Task: estimate the optB88-vdW//rev-vdW-DF2 result for scission of surface-bound CCCCC into surface-bound CCC and C2 on Ru(10-15) (remark: not checked against measurements).
Answer: reaction energy E_rxn, non-interacting separate adsorbates -0.87 eV

Task: estimate the RPBE//r2SCAN+rVV10 result for the etch step *MoF4 + *F → MoF5(g) (the Mo is an adatom, and takes F from the terrace) on Mo(110) with 8.0 F per nm² on its terrace (1.12 nm² cell) (remark: not checked against measurements; the open-shell product is less sure).
Answer: ΔEr for forming the separated products 1.80 eV and product desorption energy from the most stable adsorption geometry found 1.85 eV